compound, space group, system, theory, remark, "dE_m/dε for in-plane biaxial strain, (001) plane (ε > 0 in tension) [meV/%]", "min. dE_m/dε over orientations (uniaxial stress ∥ [100], tensile ε > 0) [meV/%]", "maximum strain derivative of the migration barrier over orientations, uniaxial stress along [100] (tensile strain positive) [meV/%]"
hexagonal La2O3, #164, "Co(i) diffusion, path: the lowest for long-range travel within one plane, charge +1", r²SCAN, the supercell may bias an open shell's anisotropy; not checked against measurements, -71, -40, 36